Calculated properties

Compound & Case & Functional & Remark & Result \\
\hline
vacancy-compensated Sr-doped Pca2₁ HfO$_2$, Sr on 9.38% of cation sites and vacancies on 4.69% of O sites & zero stress, single Hf$_{29}$Sr$_3$O$_{61}$ SQS, single domain, axis 1 ∥ long axis, axis 3 ∥ P (fluorite reference) & DFT (r2SCAN) & not checked against measurements; the polar phase is strongly distorted; uncertain, as one strain is very soft; functionals disagree widely & d33 piezoelectric coefficient -1.8 pm/V \\
wurtzite AlN with Y on 41.7% of the cation sites & stress-free, one quasi-random Al28Y20N48 cell, single domain & hybrid DFT (HSE06) & the same calculation in r2SCAN+rVV10 missed its lab check & d33 piezoelectric coefficient 27.0 pm/V; d31 piezoelectric coefficient -11.6 pm/V; d15 piezoelectric coefficient -5.1 pm/V; effective piezoelectric coefficient d33,f of a clamped film along c 12.26 pm/V \\
polar orthorhombic (Pca21) Hf0.5Zr0.5O2 with Bi on 18.8% of the cation sites and compensating vacancies on 4.69% of the O sites & stress-free, one quasi-random Hf13Zr13Bi6O61 cell, single domain, axis 1 the long one and 3 along the polarization as counted from fluorite & hybrid DFT (HSE06) & not checked against measurements; uncertain, as one strain is very soft & d33 piezoelectric coefficient 1.4 pm/V; d31 piezoelectric coefficient -1.1 pm/V; d32 piezoelectric coefficient -5.5 pm/V; d15 piezoelectric coefficient -1.1 pm/V; d24 piezoelectric coefficient 7.8 pm/V \\
wurtzite AlN co-doped with Ca (16.7% of cation sites) and Ge (16.7% of cation sites) & fully relaxed, single Al$_{32}$Ca$_8$Ge$_8$N$_{48}$ SQS, single domain & DFT (r2SCAN) & the same calculation in r2SCAN+rVV10 missed its lab check & d33 piezoelectric coefficient 5.4 pm/V; d31 piezoelectric coefficient -2.5 pm/V; d15 piezoelectric coefficient -3.9 pm/V; effective piezoelectric coefficient d33,f of a clamped film along c 3.72 pm/V \\
polar orthorhombic ZrO$_2$ (space group 29) with a cation-site Sn fraction of 25% & zero stress, single Zr$_{24}$Sn$_8$O$_{64}$ SQS, single domain, axis 1 ∥ long axis, axis 3 ∥ P (fluorite reference) & DFT (r2SCAN) & not checked against measurements; uncertain, as one strain is very soft & d33 piezoelectric coefficient -12.6 pm/V; d31 piezoelectric coefficient -50.9 pm/V; d32 piezoelectric coefficient 3.7 pm/V; d15 piezoelectric coefficient -25.0 pm/V; d24 piezoelectric coefficient 3.8 pm/V \\
ZrO$_2$ with niobium on 12.5% of its cation sites and charge-compensating vacancies on 3.12% of its cation sites, in the polar orthorhombic Pca2_1 phase & zero stress, single Zr$_{27}$Nb$_4$O$_{64}$ SQS, single domain, axis 1 ∥ long axis, axis 3 ∥ P (fluorite reference) & hybrid DFT (HSE06) & not checked against measurements & d33 piezoelectric coefficient -2.9 pm/V; d31 piezoelectric coefficient -16.9 pm/V; d32 piezoelectric coefficient -3.8 pm/V; d15 piezoelectric coefficient -8.6 pm/V; d24 piezoelectric coefficient 4.5 pm/V; effective piezoelectric coefficient d33,f of a clamped film along c -6.11 pm/V \\
wurtzite AlN with Mg on 16.7% of the cation sites and Ta on 8.33% of the cation sites & stress-free, one quasi-random Al36Mg8Ta4N48 cell, single domain & DFT (LDA) & the same calculation in r2SCAN+rVV10 missed its lab check & d33 piezoelectric coefficient 11.0 pm/V; d31 piezoelectric coefficient -4.1 pm/V; d15 piezoelectric coefficient -3.2 pm/V; effective piezoelectric coefficient d33,f of a clamped film along c 7.41 pm/V \\
wurtzite Al0.83Sc0.17N with Y on 12.5% of the cation sites & stress-free, one quasi-random Al34Sc8Y6N48 cell, single domain & DFT (r2SCAN) & the same calculation in r2SCAN+rVV10 missed its lab check & d33 piezoelectric coefficient 16.2 pm/V; d31 piezoelectric coefficient -6.3 pm/V; d15 piezoelectric coefficient -3.1 pm/V; effective piezoelectric coefficient d33,f of a clamped film along c 9.46 pm/V \\